1T-hafnium disulphide in P-3m1, biaxially strained by -2% in the (0001) plane | LDA | softest optical mode frequency at q = 0 (negative if unstable) 154.4 cm-1